Within DFT (PBEsol), the (101̄0) face of hexagonal GaZr₂ (P6₃/mmc) (film thickness 4.2 Å) is found to have a workfunction of 3.78 eV.

The (001) face of tetragonal AgBa₂O₄ (I4/mmm) (film thickness 12.9 Å) was studied in r2SCAN+rVV10, where its workfunction equals 3.57 eV.

The (112̄0) face of rhombohedral Al₄CoRh₂Ir (R3̄m) (film thickness 10.4 Å) was studied in r2SCAN+rVV10, where its workfunction equals 5.09 eV.

The (100) face of orthorhombic CoTi (Pnma) (film thickness 10.4 Å) was studied in DFT (PBEsol), where its workfunction equals 3.43 eV.

Within r2SCAN+SOC, the (100) face of tetragonal ZnPtSr (P4/nmm) (film thickness 6.5 Å) is found to have a workfunction of 3.31 eV.

The (101̄0) face of hexagonal SnAuSc (P6₃mc) (film thickness 7.8 Å) was studied in AM05, where its workfunction equals 4.23 eV.

Within HSE06 hybrid DFT, the (010) face of orthorhombic FeNb₈ (Fmmm) (film thickness 9.7 Å) is found to have a workfunction of 3.91 eV.

An isolated sheet of monoclinic TaHfSe₂Te₂ (C2/m) (1 ML) was studied in MS-B86bl (remark: doubtful), where its workfunction equals 4.62 eV.

Within r2SCAN meta-GGA, the (001) face of monoclinic CaSr₆Ba₂ (C2/m) (film thickness 11.9 Å) is found to have a workfunction of 2.18 eV.

Within DFT (PBEsol), a thin film exposing the (101̄0) face of Al₃CoNb₂ (~13 Å thick, indexed on the ordered crystal's axes, outermost Al replaced by Ti) is found to have a workfunction of 3.80 eV.

Within r2SCAN meta-GGA, the (110) face of wolframite-type MoFeO₄ (P2/c) (film thickness 7.1 Å) (remark: doubtful) is found to have a workfunction of 5.61 eV.

Within PBEsol+SOC, a (001) film of MgTaGe (about 14 Å thick (on the ordered crystal's own axes), with Al for the outermost Mg) is found to have a workfunction of 4.49 eV.

The (100) face of tetragonal Ni₈Hf (I4/mmm) (film thickness 7.6 Å) was studied in MS1 (remark: doubtful), where its workfunction equals 4.39 eV.

The (311) surface of Ni3Si (Pm-3m) (4.2 Å film) was studied in HSE06 hybrid DFT, where its workfunction equals 4.86 eV.

Within DFT (PBEsol), the (010) face of orthorhombic InWO₄ (Cmmm) (film thickness 14.1 Å) is found to have a workfunction of 4.54 eV.

Within DFT (PBEsol), the (110) face of tetragonal Sn₅GaMg₄ (P4/mmm) (film thickness 9.4 Å) is found to have a workfunction of 4.00 eV.